Computed values

formula & symmetry & case & theory & p-type Seebeck coefficient S (10¹⁹ cm⁻³, 300 K, CRTA) [μV/K] & hole inertial (conductivity) effective mass at 300 K for p = 10¹⁹ cm⁻³ [mₑ] & complexity factor at 300 K under 10¹⁹ cm⁻³ hole doping & p-type PF_max (300 K, τ = 10 fs) [μW/(cm K²)] & best-axis power factor S²σ at optimal hole doping at 300 K for a relaxation time of 10 fs [μW/(cm K²)] & p-type power factor anisotropy at 300 K (best-axis peak over worst-axis value at the same doping) \\
\hline
BaSnGeSbAs & P4$_2$ & temperature: 300, bands: hse06, doping: 19 & Boltzmann transport at a constant relaxation time (r2SCAN's bands fitted to HSE06's, with spin-orbit coupling) & 145 & 0.30 & 0.8 & 2.0 & 2.0 & 1.0 \\